First-principles data

OH-terminated amorphous SiO2 (4.1 OH nm⁻²), full inhibitor layer of chlorotrimethylsilane (bound by SiMe3Cl + H* → SiC3H9* + HCl), 1.45 nm² supercell, coverage of 2.8 molecules/nm² by optB88-vdW//r2SCAN+rVV10 (remark: r2SCAN+rVV10 missed its lab check on layers' densities and losses; one patch of a glass that a learned potential made; the slab has a lower form; this layer may not form) → mean ΔE_rxn per molecule -0.33 eV, reaction energy for returning the most weakly bound molecule to the layer -0.08 eV